First-principles data

SiH3SiH2 on acac-precovered Mo(110) (2.3 acac/nm²), 1.75 nm² cell, acac: acetylacetonate
functional: RPBE//rev-vdW-DF2
remark: the same calculation in rev-vdW-DF2 missed its lab check on clean surfaces; an adsorbed state may be short-lived; the layer has a lower arrangement that the search missed; the clean surface's cell may differ in width
E_ads − E_ads(clean surface), positive if weaker: 0.72 eV

SiHI2 adsorbed on the Si-terminated (10-12) face of NbSi2 after preadsorption of 7.8 CH3 species per nm², slab cell with a surface area of 1.53 nm²
functional: optB88-vdW//rev-vdW-DF2
remark: the same calculation in rev-vdW-DF2 missed its lab check on clean surfaces; the surface itself rearranges; the layer rearranges into a higher form than its reference, and a lower one may exist; an adsorbate has partly split; an adsorbed state may be short-lived; may include a further rebuilding of the surface
E_ads − E_ads(clean surface), positive if weaker: 1.05 eV

SiH2I2 adsorbed on Ru/Si-terminated CsCl-type RuSi(110) precovered with 16.5 Ru per nm², 0.97 nm² cell
functional: r2SCAN+rVV10//rev-vdW-DF2
remark: the same calculation in rev-vdW-DF2 missed its lab check on clean surfaces; may include the slab's own magnetism; the program warned about an electronic state; an adsorbed state may be short-lived; it may split as it lands; it binds differently on the clean surface
E_ads − E_ads(clean surface), positive if weaker: 0.13 eV

Al(dmap)(CH3)2 adsorbed on Al-terminated θ-CuAl2(001) precovered with 3.3 dmap per nm², 1.83 nm² cell, dmap: 1-dimethylamino-2-propoxide
functional: RPBE//rev-vdW-DF2
remark: the same calculation in rev-vdW-DF2 missed its lab check on clean surfaces; it binds differently on the clean surface
E_ads − E_ads(clean surface), positive if weaker: 0.64 eV

NH3* on hfac-precovered Ru(0001) (1.3 hfac/nm²), 1.59 nm² cell, hfac: hexafluoroacetylacetonate
functional: optB88-vdW//rev-vdW-DF2
remark: the same calculation in rev-vdW-DF2 missed its lab check on clean surfaces; the clean surface's cell may differ in width
E_ads − E_ads(clean surface), positive if weaker: -0.48 eV

SiH3 adsorbed on Co/Si-terminated CoSi(100) precovered with 1.9 (EtCp) per nm², 1.56 nm² cell
functional: RPBE//rev-vdW-DF2
remark: the same calculation in rev-vdW-DF2 missed its lab check on clean surfaces; the clean surface's cell may differ in width
E_ads − E_ads(clean surface), positive if weaker: 0.06 eV

O2* on hfac-precovered Ir(111) (1.9 hfac/nm²), 1.61 nm² cell, hfac: hexafluoroacetylacetonate
functional: RPBE//rev-vdW-DF2
remark: the same calculation in rev-vdW-DF2 missed its lab check on clean surfaces; the clean surface's cell may differ in width
E_ads − E_ads(clean surface), positive if weaker: 0.34 eV

CCHCHCHC adsorbed on Al/Co-terminated CoAl(110) precovered with 13.2 Al per nm², 0.91 nm² cell
functional: r2SCAN+rVV10//rev-vdW-DF2
remark: the same calculation in rev-vdW-DF2 missed its lab check on clean surfaces; the energy of spin polarization is rev-vdW-DF2's; the slab's lower magnetic state isn't used
E_ads − E_ads(clean surface), positive if weaker: 1.46 eV

Ta(CH3)3Cl2 adsorbed on the Si-terminated TaSi2(10-12) surface pre-covered by 13.8 H nm⁻², slab cell with a surface area of 1.53 nm²
functional: optB88-vdW//rev-vdW-DF2
remark: the same calculation in rev-vdW-DF2 missed its lab check on clean surfaces; it binds differently on the clean surface
E_ads − E_ads(clean surface), positive if weaker: 0.34 eV

CH2 on Cp-precovered Rh(111) (1.9 Cp/nm²), slab cell with a surface area of 1.57 nm²
functional: optB88-vdW//rev-vdW-DF2
remark: the same calculation in rev-vdW-DF2 missed its lab check on clean surfaces; the clean surface's cell may differ in width
E_ads − E_ads(clean surface), positive if weaker: 0.09 eV

Al(CH3CH(CH2)CH3)3 adsorbed on Al-terminated RuAl(100) precovered with 6.2 CO per nm², 1.61 nm² cell
functional: RPBE//rev-vdW-DF2
remark: the same calculation in rev-vdW-DF2 missed its lab check on clean surfaces; the layer rearranges into a higher form than its reference, and a lower one may exist; an adsorbed state may be short-lived; it binds differently on the clean surface
E_ads − E_ads(clean surface), positive if weaker: 1.22 eV

TiI4 adsorbed on Si-terminated C54-TiSi2(111) precovered with 8.8 CH3 per nm², 1.36 nm² cell
functional: RPBE//rev-vdW-DF2
remark: the same calculation in rev-vdW-DF2 missed its lab check on clean surfaces; the surface itself rearranges; an adsorbed state may be short-lived; may include a further rebuilding of the surface; it binds differently on the clean surface
E_ads − E_ads(clean surface), positive if weaker: 0.00 eV

Ti(N(CH3)2)2Cl2 adsorbed on Al-terminated Al3Ti(110) precovered with 5.0 C2H5 per nm², slab cell with a surface area of 1.4 nm²
functional: r2SCAN+rVV10//rev-vdW-DF2
remark: the same calculation in rev-vdW-DF2 missed its lab check on clean surfaces; it binds differently on the clean surface
E_ads − E_ads(clean surface), positive if weaker: 1.75 eV